DFT results

compound, space group, method, theoretical minimum direct band gap [eV]
C3Te2, Cmce, HSE06+D3(BJ), 0.906